| compound | symmetry | system | method | work function [eV] |
|---|---|---|---|---|
| AsCuGeSe | R3m | (01-12) face, top layer CuGe, then AsSe | r2SCAN | 5.05 |